Computed values

1. Ag₂HgSnSe₂S₂ [C2, #5]: r²SCAN+rVV10 energy of the cheapest swap of two unlike atoms 0.14 eV
2. bismuth metasilicate [Cmc2₁, #36]: r²SCAN+rVV10 energy of the cheapest swap of two unlike atoms 2.54 eV
3. Cu₂MgSnTe₄ [I4̄2m, #121]: r²SCAN+rVV10 energy of the cheapest swap of two unlike atoms 0.14 eV
4. beta-magnesium silver antimonide: r²SCAN energy of the cheapest swap of two unlike atoms 0.35 eV
5. Cu2CdGeSe3S [Cm]: HSE06 energy of the cheapest swap of two unlike atoms 0.35 eV
6. Mn₂FeGe₅ [P4̄n2, #118]: r²SCAN energy of the cheapest swap of two unlike atoms -0.06 eV
7. Cu2In2SeS3 [C2]: r²SCAN energy of the cheapest swap of two unlike atoms 0.92 eV
8. C40 titanium disilicide, elements: metals: r²SCAN energy of the cheapest swap of two unlike atoms 3.53 eV
9. Ca₂CuGa [P2₁/m, #11]: r²SCAN energy of the cheapest swap of two unlike atoms 0.17 eV
10. Hg2Ge2As3P [C2]: r²SCAN+rVV10 energy of the cheapest swap of two unlike atoms 1.04 eV
11. scheelite-type gadolinium orthovanadate, elements: metals: r²SCAN energy of the cheapest swap of two unlike atoms 5.47 eV
12. Ni2In-type MnNiGa: r²SCAN energy of the cheapest swap of two unlike atoms 1.14 eV
13. Y2ZrO5 [Pnma]: r²SCAN energy of the cheapest swap of two unlike atoms 1.20 eV
14. LaAlS₃ [Pnma, #62], elements: metals: r²SCAN+rVV10 energy of the cheapest swap of two unlike atoms 4.18 eV
15. RuGa3 [P42/mnm]: r²SCAN energy of the cheapest swap of two unlike atoms 3.95 eV
16. Ca₃MgPt₈ [R3m, #160]: r²SCAN energy of the cheapest swap of two unlike atoms -0.07 eV
17. TaGe [P2₁3, #198]: r²SCAN energy of the cheapest swap of two unlike atoms 3.41 eV
18. ZrPd₅Ge [P4/mmm, #123]: r²SCAN energy of the cheapest swap of two unlike atoms 2.60 eV
19. La₃Pd₆Al₂ [Im3̄m, #229]: r²SCAN (remark: another defect is cheaper) energy of the cheapest swap of two unlike atoms 1.10 eV
20. Zr₃PtC [Cmcm, #63]: r²SCAN energy of the cheapest swap of two unlike atoms 3.85 eV
21. Ba2PbBi2 [Immm]: r²SCAN+rVV10 energy of the cheapest swap of two unlike atoms 0.27 eV
22. ZrZn₂Ga [P4/mmm, #123]: r²SCAN energy of the cheapest swap of two unlike atoms 0.11 eV
23. rock-salt lead polonide: r²SCAN+rVV10 energy of the cheapest swap of two unlike atoms 2.02 eV
24. Cd4ZnTe5 [I-4], elements: metals: r²SCAN energy of the cheapest swap of two unlike atoms 0.05 eV